Formula, Space group, Case, Theory, Remark, Result
RbTlS(110), C2/m, 4.2 Å slab, DFT-LDA, doubtful: it includes the strain energy of another functional's geometry, surface energy 0.31 J/m2
Ti4SnC2P, P-6m2, "(11-20) surface, 7.9 Å film", r2SCAN+D3(BJ)-ATM, -, work function 3.96 eV
WC-type HfS(11-20), -, 6.7 Å slab, MACE-MPA-0 (machine-learned potential), -, surface energy 1.23 J/m2
Mn2Ag2AlS6(010), C2/m, 10.1 Å slab, HSE, -, ionization energy 5.86 eV
Sr3GeO, Imma, -, r²SCAN, -, lattice constant a 7.119 Å; lattice constant b 10.09 Å; lattice constant c 7.157 Å
zircon-type ZrSiO4, -, "platinum substituting for zirconium (Pt_Zr), substituted fraction x = 1/6", r²SCAN, -, lattice constant a 6.588 Å; lattice constant c 6.032 Å; mean distance from the doped site to its 8 nearest neighbours 2.267 Å; change in volume per atom -0.371 %
MgNi2Al(110), P4/mmm, 4.1 Å slab, HSEsol, -, density of states within about 0.2 eV of the Fermi level 0.468 states/eV per atom
Ba2Zn4Ga3Ge, C222, "aluminum substituting for gallium (Al_Ga) (5-fold site), substituted fraction x = 1/9", r²SCAN, -, lattice constant a 6.325 Å; lattice constant b 6.339 Å; lattice constant c 10.96 Å; mean distance from the doped site to its 5 nearest neighbours 2.662 Å; change in volume per atom 0.324 %